Simulation summary

## surface reaction SiHCl$_{3}$* → SiCl$_{3}$* + H* on the (111) face of NiSi with mixed Ni–Si termination and 1.9 preadsorbed OCH(CH3)CH2N(CH3)2 per nm², 1.54 nm² cell, dmap: 1-dimethylamino-2-propoxide
harmonic transition-state theory on RPBE//rev-vdW-DF2 results
remark: the layer has a lower arrangement that the search missed; the barrier may be too low, as DFT didn't follow the whole path; may be too fast, as any rise to the separated fragments isn't counted
log10 of the reaction probability per collision from the gas (300 °C, if the layer doesn't block it): -14.6

## reaction Cu(hfac)(vtms)* → Cu(vtms)* + hfac* on Al-terminated θ-CuAl2(001) precovered with 1.6 hfac per nm², 1.83 nm² cell, hfac: hexafluoroacetylacetonate, vtms: vinyltrimethylsilane, SiC5H12
harmonic transition-state theory on r2SCAN+rVV10//rev-vdW-DF2 results
remark: the same calculation in rev-vdW-DF2 missed its lab check on clean surfaces' barriers; the layer rearranges into a higher form than its reference, and a lower one may exist; may be too fast, as any rise to the separated fragments isn't counted
log10 of the reaction probability per collision from the gas (300 °C, if the layer doesn't block it): 0.0

## the reaction TaF5* → TaF4* + F* on Si-terminated TaSi2(10-12) precovered with 6.5 I per nm², 1.53 nm² cell
harmonic transition-state theory on optB88-vdW//rev-vdW-DF2 results
remark: the same calculation in rev-vdW-DF2 missed its lab check on clean surfaces' barriers; the search may have missed a lower arrangement of the layer; may be too fast, as any rise to the separated fragments isn't counted
log10 of the reaction probability per collision from the gas (300 °C, if the layer doesn't block it): -12.1

## elementary step HCOOH* → CHOH* + O* on CH$_{2}$CHCH$_{2}$-covered Rh(211) with 2.8 preadsorbed CH$_{2}$CHCH$_{2}$ per nm², 1.07 nm² cell
harmonic transition-state theory on RPBE//rev-vdW-DF2 results
remark: the barrier may be too high, as the path starts above the reactants' lowest state; the layer rearranges into a higher form than its reference, and a lower one may exist
log10 of the reaction probability per collision from the gas (300 °C, if the layer doesn't block it): -21.3

## Zn(C$_{2}$H$_{5}$)$_{2}$* dissociation into Zn(C$_{2}$H$_{5}$)* and C$_{2}$H$_{5}$* on O-precovered Ru(0001) (9.8 O/nm²), 1.02 nm² cell
harmonic transition-state theory on RPBE//rev-vdW-DF2 results
remark: any barrier to entering the layer is left out; may be too fast, as any rise to the separated fragments isn't counted
log10 of the reaction probability per collision from the gas (300 °C, if the layer doesn't block it): -7.5

## the reaction Ni(CH2CHCH2)(Cp)* → Ni(Cp)* + CH2CHCH2* on Si-terminated NiSi2(111) precovered with 5.2 CH2CHCH2 per nm², 1.15 nm² cell
harmonic transition-state theory on rev-vdW-DF2 results
remark: this method missed its lab check on clean surfaces' barriers; the barrier may be too high, as the path starts above the reactants' lowest state; counts from the reactant's rearranged layer; the top may be too high, as its layer is in a higher form than the reactant's; the search may have missed a lower arrangement of the layer; the path may rise further; a lower path may have been missed; only an estimate, as no saddle converged; may be too fast, as any rise to the separated fragments isn't counted
log10 of the reaction probability per collision from the gas (300 °C, if the layer doesn't block it): -33.9

## elementary step (CH$_{3}$)$_{3}$CNH$_{2}$* → CH$_{3}$C(CH$_{2}$)(CH$_{3}$)NH$_{2}$* + H* on CH$_{2}$CHCHCH$_{2}$-covered Mo(110) with 1.8 preadsorbed CH$_{2}$CHCHCH$_{2}$ per nm², 1.12 nm² cell
harmonic transition-state theory on r2SCAN+rVV10//rev-vdW-DF2 results
remark: the same calculation in rev-vdW-DF2 missed its lab check on clean surfaces' barriers; the layer has a lower arrangement that the search missed; any barrier to entering the layer is left out; may be too fast, as any rise to the separated fragments isn't counted
log10 of the reaction probability per collision from the gas (300 °C, if the layer doesn't block it): 0.0

## reaction Ni(CH2CHCH2)(Cp)* → Ni(CH2CCH2)(Cp)* + H* on Ni-terminated δ-Ni2Si(100) (axes b < a < c) precovered with 5.7 CH3 per nm², 1.05 nm² cell
harmonic transition-state theory on rev-vdW-DF2 results
remark: this method missed its lab check on clean surfaces' barriers; the layer rearranges into a higher form than its reference, and a lower one may exist; any barrier to entering the layer is left out; may be too fast, as any rise to the separated fragments isn't counted
log10 of the reaction probability per collision from the gas (300 °C, if the layer doesn't block it): -5.6

## Co(CO)$_{3}$(NO)* dissociation to Co(CO)$_{3}$* and NO* on Co–Si-terminated CoSi(100) with an adlayer of 20.5 Co atoms nm⁻², 1.17 nm² cell
harmonic transition-state theory on optB88-vdW//rev-vdW-DF2 results
remark: the same calculation in rev-vdW-DF2 missed its lab check on clean surfaces' barriers; may be too fast, as any rise to the separated fragments isn't counted
log10 of the reaction probability per collision from the gas (300 °C): 0.0

## reaction Co(iPr-dad)2* → Co(iPr-dad)* + iPr-dad* on Si-terminated CoSi2(111) precovered with 6.1 H per nm², 1.49 nm² cell, iPr-dad: 1,4-diisopropyl-1,4-diazabutadiene
harmonic transition-state theory on optB88-vdW//rev-vdW-DF2 results
remark: the same calculation in rev-vdW-DF2 missed its lab check on clean surfaces' barriers; a structure isn't fully relaxed; any barrier to entering the layer is left out; may be too fast, as any rise to the separated fragments isn't counted
log10 of the reaction probability per collision from the gas (300 °C, if the layer doesn't block it): -3.6

## reaction Al(CH3CH(CH2)CH3)3* → Al(CH3CH(CH2)CH3)2* + CH3CH(CH2)CH3* on Al-terminated RuAl(100) precovered with 1.2 dmbd per nm², 1.61 nm² cell, dmbd: 2,3-dimethylbutadiene
harmonic transition-state theory on RPBE//rev-vdW-DF2 results
remark: any barrier to entering the layer is left out; may be too fast, as any rise to the separated fragments isn't counted
log10 of the reaction probability per collision from the gas (300 °C, if the layer doesn't block it): -30.6

## reaction Pt(CH3)2(CO)2* → Pt(CH3)2(CO)* + CO* on Si-terminated PtSi(011) (axes b < a < c) precovered with 5.7 Cl per nm², 1.58 nm² cell
harmonic transition-state theory on r2SCAN+rVV10//rev-vdW-DF2 results
remark: the same calculation in rev-vdW-DF2 missed its lab check on clean surfaces' barriers; may be too fast, as any rise to the separated fragments isn't counted
log10 of the reaction probability per collision from the gas (300 °C, if the layer doesn't block it): -11.0